First-principles data

| compound | space group | system | theory | remark | result |
|---|---|---|---|---|---|
| an extra Rh atom in phosphosilicate glass with one P to eight Si | - | mean over cells' lowest sites | r2SCAN | not checked against measurements; the glass is a bond-switching model | E(+2/+1) - E_VBM 0.84 eV; E(+1/0) - E_VBM 2.98 eV; E(0/−1) - E_VBM 3.93 eV |
| amorphous InZnO_x (In/Zn = 2/1) | - | O atom (bonded to 3 In; 2.59 Å from the defect) at an O vacancy holding two H (charge 0; as two H on metals; the missing O was bonded to 4 In; nearest metals In at 1.7 Å, In at 2.4 Å, In at 2.4 Å, In at 2.8 Å and Zn at 3.7 Å) | r2SCAN | not checked against measurements; a learned potential made the glass; includes a lasting rearrangement of the glass; with the core hole its sign may differ | initial-state ΔBE(O 1s) vs. the O mean in the defect-free film 0.10 eV; defect-induced initial-state shift in the O 1s binding energy of the same atom 0.38 eV |
| inward H diffusion at Cu(100) | - | adsorbed hydrogen at 15.4 atoms/nm² (9 per cell), the least strongly bound atom entering from its preferred surface site to the preferred site 0–2.15 Å deep, co-adsorbates left on the surface, classical over-barrier hopping without tunneling | r2SCAN+rVV10 + harmonic transition-state theory on rescaled rev-vdW-DF2 geometries and vibrations | not checked against measurements; a lower minimum on the outer side makes the barrier from there higher; rough, as the saddle is mainly a motion of other atoms; the saddle leads to a state with another adatom moved | log₁₀(k/s⁻¹) at 200 °C 8.3; log₁₀(k/s⁻¹) at 300 °C 9.1; log₁₀(k/s⁻¹) at 400 °C 9.7 |
| bare m-HfO2(-111) surface | - | surface Hf atom (bonded to 6 O, and to O of the adsorbate; 1.3 Å below the adsorbate-free surface's top heavy atom) beside intact adsorbed CF3COOH, adsorbate coverage of 0.76 per nm² | r2SCAN ΔSCF on r2SCAN+rVV10 geometries | its lab check passed, but had no case like this; at best metastable, as a reacted form is lower; a bond of the surface opens; less sure for a transition metal in a compound | Hf 4f7/2 chemical shift referenced to the substrate's own Hf 4f7/2 line 0.15 eV; initial-state Hf 4f7/2 chemical shift referenced to the substrate signal 0.01 eV; final-state term of ΔEB(Hf 4f7/2) relative to the substrate peak 0.14 eV |
| wurtzite GaN | P63mc | defect pair of a N self-interstitial and an Al dopant on a Ga site (N_i–Al_Ga), charge +3, C3v symmetry, local vibrational mode: the 4th highest of 6, shared by the defect's Al and N, in a phonon gap | r2SCAN | - | fractional contribution of the defect's aluminum atom to the kinetic energy of the mode 0.43; fractional contribution to the kinetic energy of the mode from one nitrogen atom located 2.18 Å from the defect aluminum 0.20; fraction of the mode's kinetic energy on one N atom 1.12 Å from the defect N atom 0.11; fractional contribution of the defect's nitrogen atom to the kinetic energy of the mode 0.10; angle between the c axis and the displacement of the defect Al atom 0 ° |
| initially unpassivated rhodium (111) surface with bromine adsorbed to an areal density of 8.0 atoms/nm² | - | reaction HBr(g) → Br(surface) + 1/2 H2(g), simulation cell with a 0.75 nm² cross-section parallel to the surface | rev-vdW-DF2//r2SCAN+rVV10 | r2SCAN+rVV10 missed its lab check; r2SCAN+rVV10's magnetism here may be an artefact | cumulative average reaction energy up to this coverage, starting from zero -1.17 eV |
| amorphous Si3N4 with surface concentrations [F] = 4.3 nm⁻² and [NH] = 4.3 nm⁻² | - | etch step (*N)3SiF + H(g) → (*N)2SiF• + *NH (H• breaking the Si-N back bond, from the N side), initial bond lengths at the reacting Si: Si–F 1.58, Si–N 1.73, 1.77 and 1.80 Å, cleaved bond 1.73 Å, 1.16 nm² supercell | r2SCAN+rVV10 | one patch of a glass that a learned potential made; one site of one small amorphous model; the saddle covers only a later part of the step; the surface is metastable, as it has a lower form | N-H distance at the transition state (a bond that the reaction forms) 1.02 Å; silicon–nitrogen separation in the transition state for the bond that breaks 2.83 Å |
| OH⁻-mediated aqueous cleavage, with N(CH3)4⁺, of the Si-Si bond of Si(OH)F-Si on a cage edge, in a ten-atom silicon cluster model capped with H mimicking a (100) face | - | 3 additional explicit water molecules, 1 M preassociated etchant, associative pathway | r2SCAN-D4/SMD//B3LYP-D4 | this method missed its lab check | relative free energy of the product complex (PC) at 25 °C, with the sum of the isolated reactants set to zero -114.3 kJ mol⁻¹ |
| bilayer of GaSe-type In2SeTe (Se-In-In-Te from the bottom) in AbbA CbbC stacking | - | registry given bottom first, anions in caps | rev-vdW-DF2 with spin-orbit coupling | not checked against measurements | vacuum-aligned VBM at Γ (upper-side vacuum) -5.035 eV; fraction of the VBM probability density in layer 1 from the bottom 99 %; fraction of the VBM probability density in layer 2 from the bottom 1 %; energy of the conduction band bottom at the zone centre with the top-side vacuum level set to zero -4.525 eV; CBM weight on layer 1 from the bottom 37 %; CBM weight on layer 2 from the bottom 63 % |
| amorphous GaZnO_x (Ga/Zn = 5/1) | - | O atom (of a hydroxyl; neighbours Ga at 1.86 Å (which has 4 O), Ga at 1.90 Å (5 O); H at 0.983 Å; 0.98 Å from the defect) at interstitial H (charge +1; as a hydroxyl; nearest metals Ga at 2.4 Å, Ga at 2.6 Å, Ga at 2.6 Å, Ga at 2.8 Å and Ga at 3.4 Å), spectral broadening 1 eV, measured ZnO peak used as the energy calibration standard | LAK with a full core hole on r2SCAN geometries | not checked against measurements; a learned potential made the glass; includes a lasting rearrangement of the glass | σ_peak of the O K-edge absorption (single peak) 1.53 Mb |
| bare CoSi2(111), ending in a Si-Co-Si trilayer | - | ordered monolayer of the thiol C8H18S (R-SH → RS* + ½ H2, R = octyl), 3.28 molecules/nm², 2 per cell | optB88-vdW on rev-vdW-DF2 geometries | this kind of calculation missed its lab check; such changes were mostly too negative; noisy by about 0.05 eV | ΔΦ -1.55 eV |
| Ti3SiC2 | P63/mmc | Ge on C's site | PBEsol on r2SCAN geometries | not checked against measurements | heat of solution of germanium (references: bulk Ge, diamond-phase carbon) 3.75 eV |